First-principles data

Crystal & Space group & Method & Enthalpy of formation [eV/atom] \\
\hline
HgTe7 & P3_121, no. 152 & r2SCAN+rVV10 & -0.04 \\